We ran optB88-vdW//r²SCAN+rVV10 on the reaction Mo(cht)(CO)3 → Mo(cht)(CO)2* + CO* (and then CO leaves to the gas; Mo(cht)(CO)3 = tricarbonyl(cycloheptatriene)molybdenum) at a full inhibitor layer of pyridine (bound by pyridine → C5H4N* + ½ H2; 4.5 per nm²), less one molecule per cell, on bare TiN(100) (1.78 nm² cell) (remark: not checked against measurements; a spectator ligand has slipped on or left its metal; an unconfirmed saddle; its electronic state is in doubt) and found that its activation energy from the adsorbed state is 1.84 eV.

We ran rev-vdW-DF2//r²SCAN+rVV10 on the reaction MoOCl4 → MoOCl3* + Cl* on a-HfO2 with a surface OH coverage of 6.7 per nm² (1.19 nm² surface unit cell) (remark: r2SCAN+rVV10 missed its lab check on barriers; a lower path may exist; a proton moves first, over the path's highest saddle; includes a rearrangement of the surface; one patch of a glass that a learned potential made; other bonds change too) and found that its activation energy from the adsorbed state is 0.36 eV.